At the DFT-PBE level, Nb4S3Se5 in P3m1, #156 (remark: doubtful: it includes the strain energy of another functional's geometry) shows a formation enthalpy of -0.92 eV atom⁻¹. According to DFT-PBE, Ti3InN4 in Pm-3m (remark: doubtful) has a formation enthalpy of -0.95 eV atom⁻¹. According to DFT-PBE, Co2NiPtSi4 in Pm, #6 has a formation enthalpy of -0.58 eV atom⁻¹. At the optB88-vdW level, Ti2CN in R-3m (remark: doubtful: it includes the strain energy of another functional's geometry) shows a formation enthalpy of -1.52 eV atom⁻¹. According to LAK, Fe2Pt3Ni3 in P4mm (remark: doubtful: it includes the strain energy of another functional's geometry) has a formation enthalpy of -0.21 eV atom⁻¹. At the MS2 level, RhAgCuAl in F-43m shows a formation enthalpy of -0.22 eV atom⁻¹. According to DFT-PBE, O8Si3Sn in Pmm2, #25 has a formation enthalpy of -2.20 eV atom⁻¹. At the PET-MAD-S 1.6 (machine-learned potential) level, HgSeSnTe in Pm, #6 (remark: doubtful: it includes the strain energy of another functional's geometry) shows a formation enthalpy of -0.21 eV atom⁻¹. At the DFT (LDA) level, GeSbSe4Y in I-4m2, #119 shows a formation enthalpy of -0.75 eV atom⁻¹. According to MACE-MPA-0 (machine-learned potential), Co2GeNi2Si in P-6m2, #187 has a formation enthalpy of -0.30 eV atom⁻¹. According to MACE-MPA-0 (machine-learned potential), Be2NbSi2Y in P-3m1, #164 has a formation enthalpy of -0.53 eV atom⁻¹. According to DFT-PBEsol, F3SnTl in Pm-3m, #221 has a formation enthalpy of -1.94 eV atom⁻¹. Experiment gives PTi (hexagonal, P63/mmc) a formation enthalpy of -283 kJ/mol (298 K). According to AM05, PTi in Fm-3m, #225 has a formation enthalpy of -1.16 eV atom⁻¹. According to DFT (LDA), Ag5InPO6 in P312 has a formation enthalpy of -1.03 eV atom⁻¹. At the DFT-PBEsol level, InNTi2 in P6_3/mmc, #194 shows a formation enthalpy of -1.22 eV atom⁻¹. According to DFT-PBEsol, BaCo2CO in Fmmm (remark: doubtful: it includes the strain energy of another functional's geometry) has a formation enthalpy of -0.44 eV atom⁻¹. According to revPBE, SSe2Te2Zn5 in R3m, #160 has a formation enthalpy of -0.58 eV atom⁻¹. According to MACE-MPA-0 (machine-learned potential), CsH2LiO2 in Pm, #6 has a formation enthalpy of -1.46 eV atom⁻¹. According to DFT (LDA), AlO3Ti in R3c, #161 has a formation enthalpy of -3.27 eV atom⁻¹. At the MACE-MPA-0 (machine-learned potential) level, LaSc2YO6 in R32 shows a formation enthalpy of -3.62 eV atom⁻¹. According to PBE+D3(BJ), GeO4Sn in Cmmm, #65 (remark: doubtful: it includes the strain energy of another functional's geometry) has a formation enthalpy of -1.71 eV atom⁻¹. According to LAK, GeIr4Si3 in Pm, #6 (remark: doubtful: it includes the strain energy of another functional's geometry) has a formation enthalpy of -0.60 eV atom⁻¹. According to r²SCAN+D3(BJ), AsNbS4 in I-4, #82 has a formation enthalpy of -0.49 eV atom⁻¹. At the DFT-PBE level, BIn5N6 in R3, #146 (remark: doubtful: it includes the strain energy of another functional's geometry) shows a formation enthalpy of 0.10 eV atom⁻¹.